Task: estimate the r²SCAN result for ordered AlAs₀.₆Sb₀.₄ (space group R3m).
Answer: orientationally averaged effective hole mass (harmonic average) 0.250 m_e

Task: estimate the optB86b-vdW result for L12 Pt₃Pd (remark: without LO-TO splitting).
Answer: highest-frequency Γ mode without LO–TO splitting 205 cm^-1

Task: estimate the GGA-PBEsol result for SrCaMnSeO₆ (space group I-4) (remark: not the ground state).
Answer: atomic volume 11.3 A^3/atom

Task: estimate the r²SCAN result for Al₂BP₃ (space group Imm2) (under biaxial strain of +1.5% in the (001) plane).
Answer: atomic volume 17.6 A^3/atom

Q: What does PET-OMAD-S (machine-learned potential) give for Ti₃B₄ (space group Immm)?
A: The atomic volume is 9.5 A^3/atom.

Task: estimate the r²SCAN result for Al₃PSb₂ (space group P3m1) (remark: without LO-TO splitting).
Answer: highest-frequency Γ mode without LO–TO splitting 420 cm^-1

Q: What does HSE12s+SOC give for RbTlSe (space group R3m)?
A: The theoretical direct gap E_g,dir is 1.873 eV, the orientationally averaged effective hole mass (harmonic average) is 0.763 m_e, the Hill-averaged shear modulus G_H is 6.91 GPa, the Young's modulus E in the Hill approximation is 17.91 GPa, the elastic modulus C11 is 21.50 GPa and the elastic modulus C12 is 8.82 GPa.

Q: What does r²SCAN give for B2 LuPd?
A: The DOS near E_F (about ±0.2 eV) is 0.512 states/eV per atom and the ⟨v_F⟩ is 8.526 10⁵ m/s.

Q: What does r²SCAN give for ordered Ta₀.₂₅Nb₀.₇₅N (space group Cm)?
A: The ω_max(Γ) of the simulation cell is 604.5 cm^-1.

Q: What does revPBE0 give for KScMnCl6 (space group P312)?
A: The theoretical bandgap is 5.54 eV.

Task: estimate the GGA-PBEsol result for SrMgPd2Ga (space group I-4m2).
Answer: elastic modulus C33 105.4 GPa, elastic modulus C44 27.02 GPa, Drude plasma energy ħω_p averaged over directions 5.241 eV, ω_p (basal plane) 5.539 eV, unscreened plasma frequency along c 4.587 eV and bulk resistivity × MFP, directional mean 13.22 10⁻¹⁶ Ω m²

Q: What does r²SCAN give for AlSiCN (space group P3m1)?
A: The Hill-averaged shear modulus G_H is 158.4 GPa, the Young's modulus E in the Hill approximation is 382.4 GPa, the elastic modulus C11 is 471.0 GPa, the elastic modulus C12 is 119.3 GPa and the elastic modulus C13 is 79.44 GPa.

Task: estimate the HSE result for Mn3ZnC (space group Pm-3m) (+1.2% biaxial strain in the (110) plane) (remark: without LO-TO splitting).
Answer: highest-frequency Γ mode without LO–TO splitting 621 cm^-1

Task: estimate the B1WC result for sinoite (Si₂N₂O) (under biaxial strain of +4.5% in the (001) plane).
Answer: theoretical bandgap 5.85 eV

Q: What does r²SCAN+D3(BJ) give for SrCdAsI (space group R-3m) (in the SrZnAsI lattice)?
A: The theoretical direct gap E_g,dir is 1.651 eV.

Q: What does PET-OMat-S (machine-learned potential) give for CaGaAlS₄ (space group Cmcm)?
A: The atomic volume is 23.3 A^3/atom.